Relaxed structures from a DFT study of ZrCl4 adsorbed on bare β-Si3N4(10-10)

They can include metastable forms and reference structures, such as a clean host or a free molecule. Learned potentials proposed many of the starting structures, and made any amorphous part.

A slab (Cl4H12N48Si36Zr), relaxed in r2SCAN+rVV10 with the first 48 atoms held:
101
Lattice="11.5584 0 0 -1.5723 11.451 0 0 0 27" pbc="T T F"
H 10.957 0.417 5
H 8.768 2.325 5
H 6.58 4.234 5
H 4.391 6.143 5
H 2.203 8.051 5
H 0.014 9.96 5
H 4.838 0.961 6.159
H 2.649 2.869 6.159
H 0.461 4.778 6.159
H 9.831 6.686 6.159
H 7.642 8.595 6.159
H 5.454 10.504 6.159
Si 10.872 0.317 6.477
Si 8.683 2.225 6.477
Si 6.495 4.134 6.477
Si 4.306 6.042 6.477
Si 2.118 7.951 6.477
Si -0.071 9.859 6.477
N 5.232 0.477 6.955
N 9.247 0.663 6.975
N 3.044 2.386 6.955
N 7.058 2.571 6.975
N 0.855 4.294 6.955
N 4.87 4.48 6.975
N 10.225 6.203 6.955
N 2.681 6.388 6.975
N 8.037 8.111 6.955
N 0.493 8.297 6.975
N 5.848 10.02 6.955
N 9.863 10.205 6.975
N 0.355 1.511 7.179
N 9.725 3.42 7.179
N 7.536 5.328 7.179
N 5.348 7.237 7.179
N 3.159 9.145 7.179
N 0.971 11.054 7.179
Si 1.998 1.187 7.629
Si -0.191 3.095 7.629
Si 9.18 5.003 7.629
Si 6.991 6.912 7.629
Si 4.803 8.82 7.629
Si 2.614 10.729 7.629
Si 6.138 1.516 7.997
Si 3.95 3.425 7.997
Si 1.761 5.333 7.997
Si -0.427 7.242 7.997
Si 8.943 9.15 7.997
Si 6.754 11.059 7.997
N 5.084 2.525 8.932
N 2.89 4.429 8.938
N 0.702 6.335 8.938
N 10.078 8.253 8.932
N 7.246 0.58 8.96
N 7.855 10.128 8.96
N 7.105 7.02 9.346
N 2.731 10.832 9.345
N 2.065 1.233 9.379
N -0.098 3.175 9.361
N 9.242 5.054 9.379
N 4.893 8.897 9.366
Si 1.182 2.445 10.33
Si 10.56 4.346 10.33
Si 6.072 7.99 10.27
Si 3.831 9.942 10.268
Si 3.352 0.484 10.351
Si 8.324 6.229 10.352
Si 7.281 0.666 10.688
Si 5.094 2.596 10.701
Si 2.959 4.481 10.718
Si 0.755 6.402 10.719
Si 10.157 8.261 10.7
Si 7.946 10.168 10.686
N 8.976 0.35 11.126
N 6.834 2.3 11.086
Si 7.904 3.556 11.118
N 4.664 4.253 11.102
N 2.461 6.131 11.145
N 0.299 8.058 11.103
N 9.626 9.943 11.083
Si -0.82 11.163 11.116
Si 10.071 1.593 11.21
N 0.127 1.251 11.275
N 9.515 3.144 11.275
N 7.313 5.082 11.265
N 0.773 10.784 11.264
N 4.271 1.361 11.358
N 2.017 3.331 11.379
N -0.238 5.297 11.38
N 9.062 7.262 11.36
N 6.852 9.062 11.386
N 4.779 10.868 11.385
N 5.16 7.021 11.451
N 2.988 8.914 11.45
Si 3.475 7.282 11.738
Si 5.709 5.364 11.822
Si 1.269 9.235 11.821
Zr 5.349 9.43 12.715
Cl 5.821 5.08 13.849
Cl 0.981 9.305 13.849
Cl 3.73 7.571 13.905
Cl 6.339 10.567 14.493

A slab (Cl4H12N48Si36Zr), relaxed in r2SCAN+rVV10 with the first 48 atoms held:
101
Lattice="11.5584 0 0 -1.5723 11.451 0 0 0 27" pbc="T T F"
H 10.957 0.417 5
H 8.768 2.325 5
H 6.58 4.234 5
H 4.391 6.143 5
H 2.203 8.051 5
H 0.014 9.96 5
H 4.838 0.961 6.159
H 2.649 2.869 6.159
H 0.461 4.778 6.159
H 9.831 6.686 6.159
H 7.642 8.595 6.159
H 5.454 10.504 6.159
Si 10.872 0.317 6.477
Si 8.683 2.225 6.477
Si 6.495 4.134 6.477
Si 4.306 6.042 6.477
Si 2.118 7.951 6.477
Si -0.071 9.859 6.477
N 5.232 0.477 6.955
N 9.247 0.663 6.975
N 3.044 2.386 6.955
N 7.058 2.571 6.975
N 0.855 4.294 6.955
N 4.87 4.48 6.975
N 10.225 6.203 6.955
N 2.681 6.388 6.975
N 8.037 8.111 6.955
N 0.493 8.297 6.975
N 5.848 10.02 6.955
N 9.863 10.205 6.975
N 0.355 1.511 7.179
N 9.725 3.42 7.179
N 7.536 5.328 7.179
N 5.348 7.237 7.179
N 3.159 9.145 7.179
N 0.971 11.054 7.179
Si 1.998 1.187 7.629
Si -0.191 3.095 7.629
Si 9.18 5.003 7.629
Si 6.991 6.912 7.629
Si 4.803 8.82 7.629
Si 2.614 10.729 7.629
Si 6.138 1.516 7.997
Si 3.95 3.425 7.997
Si 1.761 5.333 7.997
Si -0.427 7.242 7.997
Si 8.943 9.15 7.997
Si 6.754 11.059 7.997
N 7.267 0.629 8.927
N 5.088 2.51 8.931
N 2.87 4.416 8.911
N 0.709 6.331 8.912
N 10.06 8.245 8.915
N 7.88 10.14 8.912
N 9.341 5.178 9.324
N 2.147 1.291 9.366
N -0.212 3.007 9.446
N 4.914 8.966 9.381
N 2.78 10.876 9.367
N 6.923 6.833 9.471
Si 3.33 0.452 10.309
Si 1.247 2.426 10.393
Si 10.485 4.373 10.361
Si 8.399 6.183 10.395
Si 6.148 8.216 10.407
Si 3.95 10.05 10.359
Si 7.425 0.738 10.636
Si 5.178 2.697 10.635
Si 2.984 4.531 10.665
Si 0.749 6.417 10.675
Si 10.156 8.29 10.679
Si 7.973 10.249 10.666
Si 10.227 1.786 10.796
Si 5.877 5.587 10.845
N 9.133 0.507 10.909
N 4.735 4.354 10.888
N 0.305 8.075 10.999
N 2.481 6.176 11.054
N 9.675 9.972 11.054
N 9.465 3.205 11.191
N 0.212 1.287 11.315
N 4.216 1.464 11.348
N 6.803 2.289 11.291
N 7.386 5.036 11.305
N -0.145 5.243 11.348
N 5.16 7.049 11.343
Si 3.542 7.394 11.305
Si -0.81 11.179 11.29
N 2.136 3.347 11.373
N 9.134 7.237 11.365
N 2.967 8.958 11.389
N 6.935 9.232 11.38
N 0.819 10.821 11.366
N 4.789 11.119 11.386
Si 1.28 9.19 11.796
Si 7.935 3.521 11.86
Zr 5.456 0.936 12.882
Cl 0.953 8.935 13.791
Cl 8.196 3.332 13.87
Cl 4.998 2.964 14.061
Cl 3.519 10.78 14.544

A slab (Cl4H12N48Si36Zr), relaxed in r2SCAN+rVV10 with the first 48 atoms held:
101
Lattice="11.5584 0 0 -1.5723 11.451 0 0 0 27" pbc="T T F"
H 10.957 0.417 5
H 8.768 2.325 5
H 6.58 4.234 5
H 4.391 6.143 5
H 2.203 8.051 5
H 0.014 9.96 5
H 4.838 0.961 6.159
H 2.649 2.869 6.159
H 0.461 4.778 6.159
H 9.831 6.686 6.159
H 7.642 8.595 6.159
H 5.454 10.504 6.159
Si 10.872 0.317 6.477
Si 8.683 2.225 6.477
Si 6.495 4.134 6.477
Si 4.306 6.042 6.477
Si 2.118 7.951 6.477
Si -0.071 9.859 6.477
N 5.232 0.477 6.955
N 9.247 0.663 6.975
N 3.044 2.386 6.955
N 7.058 2.571 6.975
N 0.855 4.294 6.955
N 4.87 4.48 6.975
N 10.225 6.203 6.955
N 2.681 6.388 6.975
N 8.037 8.111 6.955
N 0.493 8.297 6.975
N 5.848 10.02 6.955
N 9.863 10.205 6.975
N 0.355 1.511 7.179
N 9.725 3.42 7.179
N 7.536 5.328 7.179
N 5.348 7.237 7.179
N 3.159 9.145 7.179
N 0.971 11.054 7.179
Si 1.998 1.187 7.629
Si -0.191 3.095 7.629
Si 9.18 5.003 7.629
Si 6.991 6.912 7.629
Si 4.803 8.82 7.629
Si 2.614 10.729 7.629
Si 6.138 1.516 7.997
Si 3.95 3.425 7.997
Si 1.761 5.333 7.997
Si -0.427 7.242 7.997
Si 8.943 9.15 7.997
Si 6.754 11.059 7.997
N 7.26 0.584 8.916
N 5.052 2.506 8.917
N 2.902 4.44 8.929
N 0.681 6.315 8.917
N 10.06 8.229 8.916
N 7.892 10.165 8.929
N 2.122 1.269 9.388
N -0.055 3.19 9.364
N 7.091 7.035 9.364
N 4.894 8.933 9.389
N 2.775 10.886 9.353
N 9.111 4.905 9.473
Si 3.377 0.49 10.34
Si 1.206 2.443 10.348
Si 6.178 8.187 10.349
Si 3.951 10.072 10.342
Si 10.623 4.32 10.394
Si 8.326 6.321 10.395
Si 7.373 0.738 10.63
Si 5.199 2.631 10.631
Si 2.939 4.497 10.69
Si 0.759 6.446 10.681
Si 10.184 8.309 10.678
Si 7.956 10.201 10.69
N 6.946 2.44 10.837
Si 8.06 3.704 10.793
N 2.489 6.178 11.045
N 0.326 8.102 10.993
N 9.684 9.983 11.045
N 9.046 0.429 11.061
N 4.669 4.246 11.062
Si 3.542 7.418 11.224
Si -0.777 11.184 11.223
N 0.184 1.284 11.328
Si 10.121 1.639 11.288
N 9.581 3.19 11.332
N 7.346 5.139 11.336
Si 5.734 5.465 11.291
N 5.162 7.022 11.329
N 4.313 1.433 11.383
N 2.056 3.338 11.388
N -0.159 5.311 11.382
N 9.201 7.23 11.379
N 2.972 8.97 11.352
N 6.943 9.155 11.389
N 0.839 10.828 11.351
N 4.749 11.134 11.384
Si 1.303 9.209 11.799
Zr 5.304 0.547 13.172
Cl 1.085 8.946 13.797
Cl 6.745 2.217 14.006
Cl 3.271 0.895 14.34
Cl 4.366 10.037 14.344

A slab (Cl4H12N48Si36Zr), relaxed in r2SCAN+rVV10 with the first 48 atoms held:
101
Lattice="11.5584 0 0 -1.5723 11.451 0 0 0 27" pbc="T T F"
H 10.957 0.417 5
H 8.768 2.325 5
H 6.58 4.234 5
H 4.391 6.143 5
H 2.203 8.051 5
H 0.014 9.96 5
H 4.838 0.961 6.159
H 2.649 2.869 6.159
H 0.461 4.778 6.159
H 9.831 6.686 6.159
H 7.642 8.595 6.159
H 5.454 10.504 6.159
Si 10.872 0.317 6.477
Si 8.683 2.225 6.477
Si 6.495 4.134 6.477
Si 4.306 6.042 6.477
Si 2.118 7.951 6.477
Si -0.071 9.859 6.477
N 5.232 0.477 6.955
N 9.247 0.663 6.975
N 3.044 2.386 6.955
N 7.058 2.571 6.975
N 0.855 4.294 6.955
N 4.87 4.48 6.975
N 10.225 6.203 6.955
N 2.681 6.388 6.975
N 8.037 8.111 6.955
N 0.493 8.297 6.975
N 5.848 10.02 6.955
N 9.863 10.205 6.975
N 0.355 1.511 7.179
N 9.725 3.42 7.179
N 7.536 5.328 7.179
N 5.348 7.237 7.179
N 3.159 9.145 7.179
N 0.971 11.054 7.179
Si 1.998 1.187 7.629
Si -0.191 3.095 7.629
Si 9.18 5.003 7.629
Si 6.991 6.912 7.629
Si 4.803 8.82 7.629
Si 2.614 10.729 7.629
Si 6.138 1.516 7.997
Si 3.95 3.425 7.997
Si 1.761 5.333 7.997
Si -0.427 7.242 7.997
Si 8.943 9.15 7.997
Si 6.754 11.059 7.997
N 7.27 0.599 8.9
N 5.065 2.516 8.905
N 2.903 4.427 8.903
N 0.692 6.339 8.905
N 10.076 8.236 8.905
N 7.867 10.148 8.905
N -0.016 3.27 9.347
N 7.146 7.066 9.359
N 2.766 10.88 9.362
N 1.971 1.135 9.471
N 9.149 4.939 9.474
N 4.778 8.773 9.472
Si 3.463 0.564 10.398
Si 1.177 2.533 10.397
Si 10.652 4.351 10.406
Si 8.381 6.354 10.399
Si 6.276 8.2 10.398
Si 4.007 10.177 10.399
Si 7.405 0.758 10.641
Si 5.222 2.644 10.649
Si 3.003 4.567 10.649
Si 0.834 6.457 10.651
Si 10.186 8.393 10.651
Si 8.019 10.297 10.651
Si 8.105 3.732 10.78
Si 3.704 7.547 10.825
Si -0.679 11.376 10.815
N 6.985 2.478 10.858
N 2.597 6.289 10.871
N 9.779 10.11 10.867
N 9.107 0.501 11.013
N 4.721 4.304 11.016
N 0.344 8.123 11.013
N 0.207 1.371 11.345
N 7.399 5.177 11.338
Si 5.785 5.509 11.284
Si 1.405 9.331 11.29
N 4.277 1.549 11.381
N 9.617 3.239 11.357
N 2.065 3.463 11.372
N -0.114 5.364 11.38
N 5.243 7.068 11.355
N 9.249 7.289 11.38
N 3.024 9.006 11.361
N 7.078 9.192 11.38
N 0.859 10.887 11.355
N 4.877 11.118 11.375
Si 10.136 1.663 11.57
Cl 10.07 1.387 13.923
Cl 6.155 1.604 14.164
Cl 8.163 4.725 14.624
Zr 8.121 2.451 14.961
Cl 8.314 2.01 17.221

A slab (Cl4H12N48Si36Zr), relaxed in r2SCAN+rVV10 with the first 48 atoms held:
101
Lattice="11.5584 0 0 -1.5723 11.451 0 0 0 27" pbc="T T F"
H 10.957 0.417 5
H 8.768 2.325 5
H 6.58 4.234 5
H 4.391 6.143 5
H 2.203 8.051 5
H 0.014 9.96 5
H 4.838 0.961 6.159
H 2.649 2.869 6.159
H 0.461 4.778 6.159
H 9.831 6.686 6.159
H 7.642 8.595 6.159
H 5.454 10.504 6.159
Si 10.872 0.317 6.477
Si 8.683 2.225 6.477
Si 6.495 4.134 6.477
Si 4.306 6.042 6.477
Si 2.118 7.951 6.477
Si -0.071 9.859 6.477
N 5.232 0.477 6.955
N 9.247 0.663 6.975
N 3.044 2.386 6.955
N 7.058 2.571 6.975
N 0.855 4.294 6.955
N 4.87 4.48 6.975
N 10.225 6.203 6.955
N 2.681 6.388 6.975
N 8.037 8.111 6.955
N 0.493 8.297 6.975
N 5.848 10.02 6.955
N 9.863 10.205 6.975
N 0.355 1.511 7.179
N 9.725 3.42 7.179
N 7.536 5.328 7.179
N 5.348 7.237 7.179
N 3.159 9.145 7.179
N 0.971 11.054 7.179
Si 1.998 1.187 7.629
Si -0.191 3.095 7.629
Si 9.18 5.003 7.629
Si 6.991 6.912 7.629
Si 4.803 8.82 7.629
Si 2.614 10.729 7.629
Si 6.138 1.516 7.997
Si 3.95 3.425 7.997
Si 1.761 5.333 7.997
Si -0.427 7.242 7.997
Si 8.943 9.15 7.997
Si 6.754 11.059 7.997
N 7.274 0.606 8.912
N 5.067 2.519 8.915
N 2.887 4.414 8.912
N 0.701 6.354 8.927
N 10.081 8.235 8.931
N 7.863 10.142 8.911
N 2.775 10.903 9.324
N -0.08 3.24 9.381
N 9.345 5.15 9.368
N 7.139 7.016 9.366
N 4.782 8.734 9.446
N 1.93 1.107 9.471
Si 8.323 6.177 10.31
Si 3.407 0.459 10.396
Si 1.154 2.49 10.407
Si 10.515 4.324 10.36
Si 6.24 8.152 10.393
Si 3.92 10.099 10.361
Si 0.859 6.463 10.636
Si 10.171 8.422 10.635
Si 7.314 0.692 10.675
Si 5.163 2.566 10.679
Si 2.98 4.523 10.667
Si 7.977 10.257 10.665
Si 3.661 7.511 10.799
Si -0.688 11.313 10.845
N 2.568 6.233 10.91
N 9.729 10.079 10.887
N 6.87 2.351 10.998
N 9.046 0.451 11.054
N 4.682 4.248 11.054
N 2.901 8.931 11.192
N 0.167 1.323 11.342
Si 10.108 1.668 11.305
Si 5.756 5.454 11.291
N 5.205 7.013 11.315
N 9.21 7.189 11.348
N 0.237 8.015 11.286
N 0.821 10.762 11.308
N 4.847 10.97 11.349
N 4.141 1.513 11.366
N 9.533 3.232 11.389
N 1.942 3.507 11.38
N 7.385 5.096 11.368
N -0.204 5.393 11.387
N 7.129 9.074 11.373
Si 7.846 3.464 11.796
Si 1.369 9.245 11.858
Zr 10.447 6.661 12.883
Cl 7.519 3.204 13.79
Cl 1.627 9.042 13.869
Cl 9.991 8.684 14.069
Cl 10.067 5.053 14.539

A slab (Cl4H12N48Si36Zr), relaxed in r2SCAN+rVV10 with the first 48 atoms held:
101
Lattice="11.5584 0 0 -1.5723 11.451 0 0 0 27" pbc="T T F"
H 10.957 0.417 5
H 8.768 2.325 5
H 6.58 4.234 5
H 4.391 6.143 5
H 2.203 8.051 5
H 0.014 9.96 5
H 4.838 0.961 6.159
H 2.649 2.869 6.159
H 0.461 4.778 6.159
H 9.831 6.686 6.159
H 7.642 8.595 6.159
H 5.454 10.504 6.159
Si 10.872 0.317 6.477
Si 8.683 2.225 6.477
Si 6.495 4.134 6.477
Si 4.306 6.042 6.477
Si 2.118 7.951 6.477
Si -0.071 9.859 6.477
N 5.232 0.477 6.955
N 9.247 0.663 6.975
N 3.044 2.386 6.955
N 7.058 2.571 6.975
N 0.855 4.294 6.955
N 4.87 4.48 6.975
N 10.225 6.203 6.955
N 2.681 6.388 6.975
N 8.037 8.111 6.955
N 0.493 8.297 6.975
N 5.848 10.02 6.955
N 9.863 10.205 6.975
N 0.355 1.511 7.179
N 9.725 3.42 7.179
N 7.536 5.328 7.179
N 5.348 7.237 7.179
N 3.159 9.145 7.179
N 0.971 11.054 7.179
Si 1.998 1.187 7.629
Si -0.191 3.095 7.629
Si 9.18 5.003 7.629
Si 6.991 6.912 7.629
Si 4.803 8.82 7.629
Si 2.614 10.729 7.629
Si 6.138 1.516 7.997
Si 3.95 3.425 7.997
Si 1.761 5.333 7.997
Si -0.427 7.242 7.997
Si 8.943 9.15 7.997
Si 6.754 11.059 7.997
N 7.271 0.611 8.928
N 5.056 2.493 8.913
N 2.888 4.423 8.907
N 0.717 6.359 8.925
N 10.061 8.22 8.919
N 7.853 10.129 8.917
N -0.061 3.254 9.343
N 9.263 5.109 9.39
N 7.165 7.084 9.376
N 4.922 8.892 9.398
N 2.737 10.815 9.369
N 1.927 1.089 9.469
Si 8.317 6.211 10.342
Si 3.416 0.511 10.387
Si 1.092 2.481 10.402
Si 10.54 4.311 10.361
Si 6.167 8.121 10.352
Si 4.011 10.093 10.352
Si 10.217 8.374 10.607
Si 7.995 10.358 10.607
Si 7.36 0.692 10.697
Si 5.141 2.618 10.674
Si 2.994 4.474 10.664
Si 0.773 6.366 10.679
Si -0.73 11.354 10.848
N 9.72 10.044 10.902
N 6.863 2.364 11.045
N 4.703 4.283 10.957
N 2.504 6.159 11.041
N 9.068 0.469 11.062
N 0.308 8.059 11.051
Si 7.948 3.579 11.231
Si 3.597 7.364 11.213
N 0.122 1.322 11.327
N 9.547 3.183 11.322
N 2.996 8.92 11.338
Si 1.376 9.282 11.267
N 0.808 10.82 11.332
N 4.222 1.481 11.376
N 2.001 3.404 11.359
N 7.356 5.145 11.389
N -0.273 5.349 11.369
N 5.222 7.018 11.398
N 9.165 7.286 11.398
N 7.108 9.118 11.397
N 4.895 10.967 11.379
Si 10.074 1.616 11.823
Si 5.672 5.367 11.796
Zr 8.318 8.392 12.908
Cl 9.868 1.505 13.848
Cl 5.347 4.968 13.768
Cl 9.989 9.637 14.031
Cl 7.211 7.356 14.665
